Calculated properties

compound & system & functional & remark & result \\
\hline
a-InZnO (In:Zn = 1:2) & In atom (neighbours O at 2.04, 2.05, 2.08 and 2.10 Å; nearest metal Zn at 3.05 Å; 2.53 Å from the defect) at an O vacancy (charge +1; the missing O was bonded to 4 In; nearest metals In at 1.9 Å, In at 2.1 Å, In at 2.5 Å, Zn at 2.9 Å and In at 2.9 Å) & LAK on r2SCAN geometries & a learned potential made the glass; it may ionize in a larger cell; this form is never the stable one in HSE06 & spin-up minus spin-down s-electron count in the atomic PAW sphere 0.001 electrons; on-site p spin magnetisation within the PAW radius -0.002 electrons; local d spin magnetization in the PAW sphere 0.001 electrons \\
amorphous Ga2O3 & O atom (neighbours Ga at 1.83 Å (which has 3 O), Ga at 1.85 Å (4 O), Ga at 1.85 Å (4 O); 3.69 Å from the defect) at an O vacancy holding one H (charge 0; as H on metal; the missing O was bonded to 3 Ga; nearest metals Ga at 1.7 Å, Ga at 1.8 Å, Ga at 2.4 Å, Ga at 3.0 Å and Ga at 3.2 Å) & HSE06 on r2SCAN geometries & a learned potential made the glass; this form is never the stable one in HSE06 & spin-up minus spin-down s-electron count in the atomic PAW sphere 0.006 electrons; on-site p spin magnetisation within the PAW radius 0.074 electrons \\
amorphous Ga-Zn oxide (Ga:Zn = 1:1) & O atom (neighbours Ga at 1.90 Å (which has 3 O), Zn at 1.99 Å (4 O), Zn at 2.04 Å (4 O), Zn at 2.13 Å (4 O); 3.44 Å from the defect) at an O vacancy (charge +1; the missing O was bonded to 1 Ga and 3 Zn; nearest metals Ga at 1.9 Å, Zn at 2.5 Å, Zn at 2.6 Å, Zn at 2.7 Å and Ga at 3.6 Å) & HSE06 on r2SCAN geometries & a learned potential made the glass; this form is never the stable one in HSE06 & spin-up minus spin-down s-electron count in the atomic PAW sphere 0.009 electrons; on-site p spin magnetisation within the PAW radius 0.061 electrons \\
amorphous InGaZnO4 (cooled at 270 K/ps) & Zn atom (neighbours O at 1.87, 1.87, 2.07 and 2.08 Å; H at 1.85 Å; nearest metal Zn at 2.81 Å; 1.85 Å from the defect) at interstitial H (charge 0; as H on metal; nearest metals Zn at 1.7 Å, Zn at 1.9 Å, In at 2.7 Å, Ga at 2.9 Å and Ga at 3.1 Å) & r²SCAN & a learned potential made the glass; the structure isn't a minimum in HSE06; this form is never the stable one in HSE06 & spin-up minus spin-down s-electron count in the atomic PAW sphere -0.011 electrons; on-site p spin magnetisation within the PAW radius -0.008 electrons; local d spin magnetization in the PAW sphere 0.097 electrons \\
In-Ga-Zn oxide (amorphous, 1:2:1 metal atomic ratio) & Ga atom (neighbours O at 1.87, 1.90, 1.91, 2.01 and 2.02 Å; nearest metal Ga at 2.87 Å; 5.08 Å from the defect) at an O vacancy (charge +1; the missing O was bonded to 1 In, 2 Ga and 1 Zn; nearest metals Ga at 1.8 Å, Zn at 2.3 Å, Ga at 2.4 Å, In at 2.5 Å and Ga at 3.6 Å) & LAK on r2SCAN geometries & a learned potential made the glass; this form is never the stable one in HSE06 & spin-up minus spin-down s-electron count in the atomic PAW sphere 0.003 electrons; on-site p spin magnetisation within the PAW radius 0.002 electrons; local d spin magnetization in the PAW sphere 0.001 electrons \\
amorphous In-Ga oxide (In:Ga = 1:5) & Ga atom (neighbours O at 1.85, 1.85, 1.88 and 1.90 Å; nearest metal Ga at 3.00 Å; 2.34 Å from the defect) at an O vacancy holding one H (charge 0; as H on metal; the missing O was bonded to 1 In and 3 Ga; nearest metals Ga at 1.9 Å, Ga at 2.1 Å, In at 2.3 Å, Ga at 2.3 Å and In at 3.5 Å) & LAK on r2SCAN geometries & a learned potential made the glass; it may ionize in a larger cell; this form is never the stable one in HSE06 & spin-up minus spin-down s-electron count in the atomic PAW sphere 0.003 electrons; on-site p spin magnetisation within the PAW radius 0.004 electrons; local d spin magnetization in the PAW sphere 0.003 electrons \\
In-Ga-Zn oxide (amorphous, 3:1:2 metal atomic ratio) & Zn atom (neighbours O at 1.95, 1.96, 1.98 and 2.14 Å; H at 1.73 Å; nearest metal Ga at 2.88 Å; 1.73 Å from the defect) at interstitial H (charge 0; as H on metal; nearest metals Zn at 1.7 Å, In at 2.6 Å, In at 2.7 Å, Zn at 3.0 Å and Ga at 3.0 Å) & r²SCAN & a learned potential made the glass; the structure isn't a minimum in HSE06; this form is never the stable one in HSE06 & spin-up minus spin-down s-electron count in the atomic PAW sphere -0.009 electrons; on-site p spin magnetisation within the PAW radius 0.018 electrons; local d spin magnetization in the PAW sphere 0.076 electrons \\
a-GaZnO (Ga:Zn = 5:1) & O atom (neighbours Zn at 1.94 Å (which has 4 O), Ga at 1.96 Å (5 O), Ga at 2.06 Å (4 O), Zn at 2.16 Å (4 O); 3.0 Å from the defect) at an O vacancy holding two H (charge +1; as one H on metal and a hydroxyl; the missing O was bonded to 3 Ga; nearest metals Ga at 1.8 Å, Ga at 1.9 Å, Ga at 2.3 Å, Zn at 2.8 Å and Ga at 3.0 Å) & r²SCAN & a learned potential made the glass; this form is never the stable one in HSE06 & spin-up minus spin-down s-electron count in the atomic PAW sphere 0.009 electrons; on-site p spin magnetisation within the PAW radius 0.065 electrons \\
In-Ga-Zn oxide (amorphous, 1:1:2 metal atomic ratio) & O atom (neighbours Ga at 1.87 Å (which has 4 O), In at 2.06 Å (5 O), In at 2.18 Å (4 O); 2.77 Å from the defect) at an O vacancy (charge +1; the missing O was bonded to 3 In and 1 Zn; nearest metals In at 2.0 Å, Zn at 2.0 Å, In at 2.4 Å, In at 2.8 Å and Zn at 3.7 Å) & LAK on r2SCAN geometries & a learned potential made the glass; this form is never the stable one in HSE06 & spin-up minus spin-down s-electron count in the atomic PAW sphere 0.012 electrons; on-site p spin magnetisation within the PAW radius 0.063 electrons \\
In-Ga-Zn oxide (amorphous, 5:1:6 metal atomic ratio) & O atom (neighbours Zn at 1.88 Å (which has 4 O), Zn at 1.94 Å (4 O), Zn at 2.00 Å (4 O), In at 2.20 Å (6 O); 2.39 Å from the defect) at interstitial H (charge 0; as H on metal; nearest metals Zn at 1.7 Å, In at 2.3 Å, In at 2.5 Å, In at 3.1 Å and Zn at 3.2 Å) & HSE06 on r2SCAN geometries & a learned potential made the glass; the structure isn't a minimum in HSE06; this form is never the stable one in HSE06 & spin-up minus spin-down s-electron count in the atomic PAW sphere 0.004 electrons; on-site p spin magnetisation within the PAW radius 0.094 electrons \\
In-Ga-Zn oxide (amorphous, 1:3:2 metal atomic ratio) & O atom (neighbours Ga at 1.89 Å (which has 3 O), Ga at 1.91 Å (4 O), In at 2.18 Å (6 O), Zn at 2.45 Å (5 O); 3.21 Å from the defect) at an O vacancy holding one H (charge 0; as H on metal; the missing O was bonded to 3 Ga; nearest metals Ga at 1.9 Å, Ga at 1.9 Å, Ga at 2.0 Å, Ga at 3.3 Å and Ga at 3.3 Å) & LAK on r2SCAN geometries & a learned potential made the glass; it may ionize in a larger cell; this form is never the stable one in HSE06 & spin-up minus spin-down s-electron count in the atomic PAW sphere 0.010 electrons; on-site p spin magnetisation within the PAW radius 0.056 electrons \\
a-GaZnO (Ga:Zn = 1:5) & Zn atom (neighbours O at 1.94, 1.95 and 2.01 Å; nearest metal Zn at 2.97 Å; 1.95 Å from the defect) at an O vacancy (charge +1; the missing O was bonded to 1 Ga and 2 Zn; nearest metals Ga at 1.8 Å, Zn at 2.0 Å, Zn at 2.7 Å, Zn at 2.8 Å and Zn at 2.8 Å) & HSE06 on r2SCAN geometries & a learned potential made the glass; this form is never the stable one in HSE06 & spin-up minus spin-down s-electron count in the atomic PAW sphere 0.016 electrons; on-site p spin magnetisation within the PAW radius 0.026 electrons; local d spin magnetization in the PAW sphere 0.011 electrons \\
amorphous In-Ga oxide (In:Ga = 3:1) & In atom (neighbours O at 2.09, 2.13, 2.19, 2.28, 2.36 and 2.38 Å; nearest metal In at 3.10 Å; 4.92 Å from the defect) at an O vacancy (charge +1; the missing O was bonded to 1 In and 2 Ga; nearest metals Ga at 1.7 Å, In at 2.1 Å, Ga at 2.1 Å, Ga at 3.2 Å and In at 3.2 Å) & r²SCAN & a learned potential made the glass; this form is never the stable one in HSE06 & spin-up minus spin-down s-electron count in the atomic PAW sphere 0.003 electrons; on-site p spin magnetisation within the PAW radius 0.002 electrons; local d spin magnetization in the PAW sphere 0.000 electrons \\
a-GaZnO (Ga:Zn = 2:1) & O atom (neighbours Ga at 1.84 Å (which has 4 O), Zn at 1.96 Å (4 O), Zn at 2.05 Å (4 O); 5.2 Å from the defect) at an O vacancy (charge +1; the missing O was bonded to 3 Ga; nearest metals Ga at 1.5 Å, Ga at 2.2 Å, Ga at 2.6 Å, Zn at 3.3 Å and Ga at 3.3 Å) & HSE06 on r2SCAN geometries & a learned potential made the glass; this form is never the stable one in HSE06 & spin-up minus spin-down s-electron count in the atomic PAW sphere 0.008 electrons; on-site p spin magnetisation within the PAW radius 0.052 electrons \\
In-Ga-Zn oxide (amorphous, 2:3:1 metal atomic ratio) & In atom (neighbours O at 2.08, 2.16, 2.20, 2.28 and 2.31 Å; nearest metal Ga at 3.01 Å; 2.01 Å from the defect) at an O vacancy (charge +1; the missing O was bonded to 2 In and 2 Ga; nearest metals Ga at 1.9 Å, In at 2.0 Å, In at 2.6 Å, Ga at 2.7 Å and Zn at 3.0 Å) & r²SCAN & a learned potential made the glass; this form is never the stable one in HSE06 & spin-up minus spin-down s-electron count in the atomic PAW sphere 0.045 electrons; on-site p spin magnetisation within the PAW radius 0.042 electrons; local d spin magnetization in the PAW sphere 0.010 electrons \\
amorphous In-Ga-Zn oxide (In:Ga:Zn = 1:4:1) & In atom (neighbours O at 2.03, 2.05, 2.08, 2.34 and 2.42 Å; nearest metal Ga at 3.02 Å; 4.96 Å from the defect) at an O vacancy (charge +1; the missing O was bonded to 1 Ga and 2 Zn; nearest metals Ga at 1.8 Å, Zn at 2.0 Å, Zn at 2.3 Å, Ga at 3.2 Å and Ga at 3.5 Å) & HSE06 on r2SCAN geometries & a learned potential made the glass; this form is never the stable one in HSE06 & spin-up minus spin-down s-electron count in the atomic PAW sphere 0.005 electrons; on-site p spin magnetisation within the PAW radius 0.003 electrons; local d spin magnetization in the PAW sphere 0.001 electrons \\
In-Ga-Zn oxide (amorphous, 3:2:1 metal atomic ratio) & In atom (neighbours O at 2.10, 2.11, 2.16, 2.17 and 2.21 Å; nearest metal Zn at 3.37 Å; 5.11 Å from the defect) at an O vacancy (charge +1; the missing O was bonded to 3 In; nearest metals In at 2.1 Å, In at 2.2 Å, In at 2.3 Å, Ga at 3.0 Å and Ga at 3.4 Å) & r²SCAN & a learned potential made the glass; it may ionize in a larger cell; this form is never the stable one in HSE06 & spin-up minus spin-down s-electron count in the atomic PAW sphere 0.004 electrons; on-site p spin magnetisation within the PAW radius 0.001 electrons; local d spin magnetization in the PAW sphere 0.000 electrons \\